First-principles data

clean (111) surface of copper, surface Cu atom (bonded to 9 Cu, and to In of the adsorbate; level with the adsorbate-free surface's top heavy atom; one of 3 alike) beside reacted InCl3 (split into ClIn (on Cu) and 2 × Cl (on Cu)), surface coverage 1.14 nm⁻²; r2SCAN ΔSCF on r2SCAN+rVV10 geometries (remark: its lab check passed, but had no case like this; other products may be lower); E_B(Cu 2p3/2) (E_F = 0, calibrated to one experimental line) 932.89 eV; Cu 2p3/2 binding energy shift relative to the substrate peak 0.08 eV; ΔBE_initial(Cu 2p3/2) vs. substrate peak 0.05 eV; final-state contribution to the Cu 2p3/2 core-level shift relative to the substrate peak 0.03 eV